{"compound": "an O vacancy with added N near the interface of amorphous Al2O3 on bixbyite In2O3(001)", "system": "2.4 Å into the bixbyite In2O3 from interface 1", "method": "HSE06 hybrid DFT", "remark": "one site in one model; shallow levels aren't counted; the passivant doesn't stay bonded at the defect; the defect moves or rebonds away from this site; includes a wider rearrangement of the stack; a more oxidized form may be more stable", "ground-state defect charge q for ε_F at the valence-band maximum of In2O3 (bixbyite) [e]": 5}